According to harmonic transition-state theory on optB88-vdW//rev-vdW-DF2, the reaction RuCl(CO)3* → RuCl(CO)2* + CO* on Ru(0001) (remark: the same calculation in rev-vdW-DF2 missed its lab check on barriers; a ligand is bound by another atom than usual; an earlier saddle may be higher) has a log10 of the forward rate constant in s⁻¹ (200 °C) of 8.7, a log10 of the forward rate constant in s⁻¹ (300 °C) of 9.7 and a log10 of the forward rate constant in s⁻¹ (400 °C) of 10.4.

According to harmonic transition-state theory on rev-vdW-DF2, CH$_{3}$NC(CH$_{2}$)N* dissociating to CH$_{3}$NC(CH)N* + H* on Al/Cu-terminated θ-CuAl$_{2}$(101) (remark: this method missed its lab check on barriers) has a log10 of the forward rate constant in s⁻¹ (200 °C) of 3.7, a log10 of the forward rate constant in s⁻¹ (300 °C) of 5.4, a log10 of the forward rate constant in s⁻¹ (400 °C) of 6.6 and a log10 of the backward rate constant in s⁻¹ (300 °C, per site at unit coverages) of 3.4.

According to harmonic transition-state theory on RPBE//rev-vdW-DF2, the surface reaction CH$_{2}$C(O)CHC(CH$_{2}$)O_ads → CH$_{2}$C(O)CHC(CH)O_ads + H_ads on single-crystal Rh(100) has a log10 of the forward rate constant in s⁻¹ (200 °C) of 6.3, a log10 of the forward rate constant in s⁻¹ (300 °C) of 7.5, a log10 of the forward rate constant in s⁻¹ (400 °C) of 8.4 and a log10 of the backward rate constant in s⁻¹ (300 °C, per site at unit coverages) of 8.1.

According to harmonic transition-state theory on r2SCAN+rVV10//rev-vdW-DF2, the dissociation of adsorbed SiCl$_{3}$I into adsorbed SiCl$_{3}$ and I on the Si/Ti-terminated Ti$_{5}$Si$_{3}$(0001) surface (remark: the same calculation in rev-vdW-DF2 missed its lab check on barriers; run without spin, with rev-vdW-DF2's change with spin added; the program warned about an electronic state; it probably has a faster way to split) has a log10 of the forward rate constant in s⁻¹ (200 °C) of 9.4, a log10 of the forward rate constant in s⁻¹ (300 °C) of 9.9, a log10 of the forward rate constant in s⁻¹ (400 °C) of 10.3, a log10 of the backward rate constant in s⁻¹ (300 °C, per site at unit coverages) of -12.9 and a log10 of the reaction probability per collision from the gas (300 °C) of 0.0.

At the harmonic transition-state theory on RPBE//rev-vdW-DF2 level, the fragmentation of surface-bound SiI$_{3}$N(C(CH$_{3}$)(NCH(CH$_{3}$)$_{2}$))(CH(CH$_{3}$)$_{2}$) into the adsorbates N,N'-diisopropylacetamidinate and SiI$_{3}$ on the cobalt/silicon-terminated (110) face of CoSi$_{2}$ (iPr-amd: N,N'-diisopropylacetamidinate) (remark: a lower, chelated state may have been missed; the reactant is unbound in this method, so this means little) shows a log10 of the forward rate constant in s⁻¹ (200 °C) of -2.1, a log10 of the forward rate constant in s⁻¹ (300 °C) of 0.5 and a log10 of the forward rate constant in s⁻¹ (400 °C) of 2.3.

At the harmonic transition-state theory on RPBE//rev-vdW-DF2 level, the surface reaction SiHF$_{2}$_ads → SiHF_ads + F_ads on single-crystal Ir(100) (remark: only an estimate, as no saddle converged; further bonds break past the saddle) shows a log10 of the forward rate constant in s⁻¹ (200 °C) of 3.8, a log10 of the forward rate constant in s⁻¹ (300 °C) of 5.4, a log10 of the forward rate constant in s⁻¹ (400 °C) of 6.5 and a log10 of the backward rate constant in s⁻¹ (300 °C, per site at unit coverages) of 12.6.

According to harmonic transition-state theory on optB88-vdW//rev-vdW-DF2, the surface reaction SiHCl$_{3}$* → SiCl$_{3}$* + H* on silicon-terminated TaSi$_{2}$(10$\bar{1}$2) precovered with 3.9 N(CH$_{3}$)$_{2}$/nm² (1.53 nm² cell) (remark: the same calculation in rev-vdW-DF2 missed its lab check on clean surfaces' barriers; the barrier may be too low, as DFT didn't follow the whole path; may be too fast, as any rise to the separated fragments isn't counted) has a log10 of the forward rate constant in s⁻¹ (200 °C) of 0.6, a log10 of the forward rate constant in s⁻¹ (300 °C) of 2.7, a log10 of the forward rate constant in s⁻¹ (400 °C) of 4.2 and a log10 of the reaction probability per collision from the gas (300 °C, if the layer doesn't block it) of -9.4.

At the harmonic transition-state theory on RPBE//rev-vdW-DF2 level, the surface step Cu(CF$_{2}$C(O)CHC(CF$_{3}$)O)* → Cu* + CF$_{2}$C(O)CHC(CF$_{3}$)O* on the Al/Cu-terminated η2-CuAl(001) surface (axes b < c < a) (remark: DFT didn't follow the whole path) shows a log10 of the forward rate constant in s⁻¹ (200 °C) of 8.8, a log10 of the forward rate constant in s⁻¹ (300 °C) of 9.5, a log10 of the forward rate constant in s⁻¹ (400 °C) of 10.0 and a log10 of the backward rate constant in s⁻¹ (300 °C, per site at unit coverages) of 6.0.